Compound; Space group; Theory; Permittivity at 633 nm (ε1); Permittivity at 633 nm (ε2)
Mg4InGa2; R-3m; DFT (r2SCAN); -29; 35